1. V3WTe7Se in R3m, rhombohedral: HSE06 calculated VBM–CBM gap 0.0 eV
2. Na3Sm2SbTe6 in C2/m, monoclinic: HSE06 (remark: 4f levels left out) calculated VBM–CBM gap 2.2 eV